Simulation summary

We ran RPBE on r2SCAN+rVV10 geometries on isolated W atom on a suspended pristine 1H-MoSe2 monolayer (remark: the same calculation in r2SCAN+rVV10 missed its lab check; the top is a crossing of two electronic states) and found that its energy of the transition state for crossing the sheet, with the free atom as zero is -0.81 eV.
When an O atom (neighbours Ga at 1.92 Å (which has 4 O), Ga at 2.12 Å (5 O), In at 2.16 Å (5 O), In at 2.22 Å (5 O); 3.6 Å from the defect) at interstitial H (charge -1; as H on metal; nearest metals Zn at 1.7 Å, In at 1.9 Å, Zn at 2.6 Å, Zn at 3.4 Å and Ga at 3.4 Å) in amorphous form of InGaZnO4 is calculated with r2SCAN meta-GGA (remark: not checked against measurements; a learned potential made the glass; usually not the lowest form at this charge; without the cell's charged background, about 0.2 eV higher per unit of positive charge; with the core hole its sign may differ), the initial-state O 1s core-level shift (CLS) from the mean O binding energy in the defect-free film is 0.86 eV and the defect-induced initial-state shift in the O 1s binding energy of the same atom is 0.24 eV.